Calculated properties

Calculations on Mo substituting for W in HfW4O12 (I4/mmm) (1 in 16) with r²SCAN (remark: doubtful) yield an energy of substitution of 0.20 eV.

With r²SCAN, we obtain for a Mn_Si center in 3C-carborundum (F-43m, no. 216) (site fraction 1/16) an energy of substitution of 2.92 eV.

Calculations on a Sn_Si center (site 7 of 11) in Si11C3 (Cm, no. 8) (site fraction 1/33) with r2SCAN+SOC (remark: doubtful: it includes the strain energy of another functional's geometry) yield an energy of substitution of 1.62 eV.

Calculations on Fe substituting for Pt in Pt6Ga8Ge (R-3) (1 in 12) with r²SCAN yield an energy of substitution of 1.73 eV.

Calculations on Sc substituting for Hf in HfTiP (P31m) (1 in 9) with GGA-PBEsol yield an energy of substitution of -0.17 eV.

With r2SCAN+D3(BJ), we obtain for an Al_Zn center (site 5 of 5) in Zn5Mg2S6Se (R3m, no. 160) (site fraction 1/15) (remark: doubtful: it includes the strain energy of another functional's geometry) an energy of substitution of 1.38 eV.

With GGA-PBEsol, we obtain for Se substituting for O (site 1 of 3) in LaB3O6 (C2/c) (1 in 36) an energy of substitution of 5.70 eV.

With r²SCAN, we obtain for a Ru_Fe center (next to 1 B, 4 Fe, 1 Nb and 4 Ta) in Fe2NbTaB2 (Amm2, no. 38) (site fraction 1/10) an energy of substitution of -0.28 eV.

Calculations on a Hf_Zr center in InZrSeS (R3m, no. 160) (site fraction 1/7) with HSE (remark: doubtful: the cells may differ in a second way, such as a distortion that only some of them made, so their differences needn't come from the stated change) yield an energy of substitution of -0.10 eV.

Calculations on a Lu_Ca center in cubic monocalcium silicate perovskite (site fraction 1/8) with GGA-PBEsol yield an energy of substitution of 2.44 eV.

With HSE, we obtain for a C_N center (next to 2 Ge and 2 Si) in SnGe2Si3N8 (Imm2, no. 44) (site fraction 1/16) (remark: doubtful: it includes the strain energy of another functional's geometry) an energy of substitution of 3.70 eV.

With DFT-LDA, we obtain for a Bi_Sn center in SnFe2ScO6 (R3, no. 146) (site fraction 1/4) (remark: doubtful: it includes the strain energy of another functional's geometry) an energy of substitution of 0.95 eV.

With r2SCAN+rVV10, we obtain for Co substituting for Al in AgCdAlTe3 (Cm) (1 in 6) an energy of substitution of 1.71 eV.

With PET-OMat-S (machine-learned potential), we obtain for Si substituting for Bi (site 2 of 3) in La2RhBi4 (P-4m2) (1 in 16) an energy of substitution of 1.24 eV.

Calculations on a F_O center (3-fold site) in GaMn2InO6 (R3, no. 146) (site fraction 1/24) with HSE (remark: doubtful: it includes the strain energy of another functional's geometry) yield an energy of substitution of -1.44 eV.

With HSE, we obtain for Mn substituting for Sc in MgSc2Si2 (P4/mbm) (1 in 12) an energy of substitution of 2.07 eV.